[DFT (PBEsol)] monoclinic Cu2GaBSeS3 (space group No. 9): mixing energy relative to Cu2GaBSe4 and Cu2GaBS4 in the Ama2 structure = 3.96 meV atom⁻¹